compound  space group  functional  result
monoclinic SrLa2NiTe5  Cm  r2SCAN meta-GGA  calculated band gap 0.2 eV
triclinic CaSiAs2S6  P1  r2SCAN meta-GGA  mean atomic volume 29 Å^3/atom
rhombohedral NaSiB3  R-3m  r2SCAN meta-GGA  shear modulus G 74.2 GPa; Young modulus 182 GPa
orthorhombic Cs2BaTiSe5  Pnma  rev-vdW-DF2  crystal density 4.11 g/cc; E_compound − E_competing phases 99 meV/atom
HfNiAs2  P-3m1  r2SCAN+rVV10  crystal density 9.70 g/cc; E_compound − E_competing phases 47 meV/atom; cohesive energy 5.15 eV/atom; density of states at the Fermi energy 0.51 per eV per atom
ZrAuIn  F-43m  r2SCAN meta-GGA  crystal density 9.89 g/cc; cohesive energy 4.45 eV/atom
ScIn3O6  P-1  r2SCAN meta-GGA  heat of formation -2.3 eV/atom
tetragonal LiAg2VO4  I-4  r2SCAN meta-GGA  net magnetization 0.0 μ_B/atom